First-principles data

Ta-Rh-Al compound Ta2RhAl3 (P63/mmc) by r2SCAN -> ΔHf -0.63 eV atom⁻¹
V3CrIn2C2 (vanadium chromium indium carbide) (P3m1) by r2SCAN -> ΔHf -0.33 eV atom⁻¹
Tm3Rh4Ge13 (thulium rhodium germanide) (Pm-3n) by r2SCAN -> ΔHf -0.51 eV atom⁻¹
Ca-Au-Zn compound CaAu2Zn2 (I4/mmm) by r2SCAN -> ΔHf -0.55 eV atom⁻¹
Ni3Mn2Cr(PO4)6 (P1) by r2SCAN+U -> ΔHf -2.03 eV atom⁻¹
CsTlZnF4 (cesium thallium zinc fluoride) (P21/m) by r2SCAN -> ΔHf -2.47 eV atom⁻¹
La2Ni3CuAs4 (P-4m2) by r2SCAN -> ΔHf -0.90 eV atom⁻¹
BaLaZn2 (P4/mmm) by r2SCAN -> ΔHf -0.25 eV atom⁻¹